Calculated properties

Rhodium-site silver (next to 8 Ti) in Ti3MoRh2 in P-3m1, trigonal (substitution level 1/12) was studied in r²SCAN+SOC, where its density of states N(E) averaged over approximately EF ± 0.4 eV equals 0.549 states/eV per atom. Hf3TiZr4O4 in P3m1, trigonal was studied in DFT-PBEsol, where its density of states N(E) averaged over approximately EF ± 0.4 eV equals 0.373 states/eV per atom, its GH equals 97.66 GPa, its Hill-averaged Young's modulus equals 248.2 GPa, its elastic stiffness coefficient c11 equals 317.0 GPa, its elastic stiffness coefficient c12 equals 95.57 GPa and its elastic stiffness coefficient c13 equals 122.4 GPa. Within DFT (r2SCAN), gallium-site zinc in TaMn2Ga in P4/mmm, tetragonal (substitution level 1/8) is found to have a density of states N(E) averaged over approximately EF ± 0.4 eV of 0.616 states/eV per atom, a spin polarization near EF of -10.87 %, a total spin magnetic moment of the cell of 25.44 Bohr magnetons and a largest atomic spin magnetic moment of 2.189 Bohr magnetons. Cu substituting for Ge in Pd7AlGe2 in I4/mmm (1 in 6) was studied in DFT-PBEsol, where its density of states N(E) averaged over approximately EF ± 0.4 eV equals 0.282 states/eV per atom.